DFT results

Compound, Space group, System, Method, Remark, Largest spin moment on one atom [μB]
LiMnPO4 (100), "I-4, #82", 4.8 Å film, PBEsol, -, 3.860
HfVO4 (100), "P2_1, #4", 4.8 Å film, PBEsol+U, -, 0.988
SnGeCr2Te6, -, sheet, PBEsol, -, 2.802
CrTaO4 (100), "Cmmm, #65", 9.8 Å film, PBE, -, 3.071
Mg3AsSb, "Pm, #6", "Sn substituting for As (Sn(As)), 1 in 6", HSE06, -, 0.261
CsRbPdCl6, "F-43m, #216", "neutral Cl-site vacancy (V(Cl)), 36-atom cell", r2SCAN, -, 0.504
Ca3MnO4 (010), "C2/m, #12", 6.6 Å film, PBE+U, -, 4.510
Li4MnFe3As4O16, "Pm, #6", -, WC, not the ground state, 4.380